{"compound": "4H-SiC", "system": "oxygen dopant on a carbon site adjacent to a magnesium dopant on a silicon site (O_C–Mg_Si), 4H polytype, charge -1, spin 1/2, on the hexagonal site of C and the quasi-cubic site of Si, about Cs symmetry, nucleus: C with 4 Si at 1.88 to 1.89 Å, 4.45 Å from the atom with the most spin, mean of 2 alike", "method": "r2SCAN on HSE06 geometries", "remark": "in a test radical the isotropic part was over 25% off the all-electron value", "isotropic ¹³C hyperfine coupling a [MHz]": 24.6, "axial ¹³C hyperfine coupling b (A∥ = a + 2b) [MHz]": 1.71}